Computed values

## diamond cubic Si, Al-vacancy complex (V_Si–Al_Si), charge -2, spin 1/2, about C2h symmetry, nucleus: Si with 4 Si at 2.35 to 2.36 Å, 3.98 Å from the atom with the most spin, mean of 4 alike
DD-PBE0 on HSE06 geometries results
local spin population from Voronoi analysis: 0.016 electrons

## 3C-SiC (F-43m), vacancy on the Si sublattice (V_Si), 3C polytype, charge +1, spin 1/2, about C2v symmetry, nucleus: C with 4 Si at 1.89 to 1.90 Å, 5.43 Å from the atom with the most spin, mean of 4 alike
r2SCAN on HSE06 geometries results
remark: a lower, rearranged state exists; the state is in doubt; may be spin-contaminated
local spin population from Voronoi analysis: -0.013 electrons

## α-quartz SiO2 (P3221), Mg on Si's site next to interstitial H, charge 0, spin 1/2, about C1 symmetry, nucleus: Si with 4 O at 1.61 Å, 1.61 Å from the atom with the most spin
HSE06 results
local spin population from Voronoi analysis: -0.001 electrons
l = 0 projected spin population in the atom's PAW sphere: -0.002 electrons
p-orbital spin population in the atom's PAW sphere: -0.004 electrons
Nd↑ − Nd↓ in the atom's PAW sphere: 0.003 electrons

## wurtzite GaN, substitutional Pt on the Ga site (Pt_Ga), charge 0, spin 3/2, about C3v symmetry, nucleus: Pt with 4 N at 2.09 to 2.10 Å, part of the defect and with the most spin
PBEsol on HSE06 geometries results
local spin population from Voronoi analysis: 1.400 electrons

## β-Si3N4, complex of a vacancy on the N sublattice and substitutional Ge on the Si site (V_N–Ge_Si), charge -2, spin 1/2, on the N site with 3 Si at a mean 1.74 Å, about Cs symmetry, nucleus: Si with 4 N at 1.72 to 1.75 Å, 5.16 Å from the atom with the most spin, mean of 2 alike
HSE06 results
local spin population from Voronoi analysis: 0.007 electrons
l = 0 projected spin population in the atom's PAW sphere: 0.001 electrons
p-orbital spin population in the atom's PAW sphere: 0.002 electrons
Nd↑ − Nd↓ in the atom's PAW sphere: 0.001 electrons

## monoclinic HfO2, complex of a vacancy on the O sublattice and substitutional Sn on the Hf site (V_O–Sn_Hf), charge -1, spin 1/2, on the O site with 3 Hf at a mean 2.08 Å, about C1 symmetry, nucleus: Hf with 6 O at 2.03 to 2.24 Å, 3.0 Å from the atom with the most spin
PBEsol on HSE06 geometries results
local spin population from Voronoi analysis: 0.123 electrons

## zinc-blende Si0.5Ge0.5 (F-43m), complex of a vacancy on the Si sublattice and substitutional P on the Ge site (V_Si–P_Ge), an ordered alloy, charge 0, spin 1/2, about Cs symmetry, nucleus: Ge with 4 Si at 2.40 to 2.41 Å, 3.99 Å from the atom with the most spin, mean of 2 alike
r2SCAN on HSE06 geometries results
local spin population from Voronoi analysis: 0.036 electrons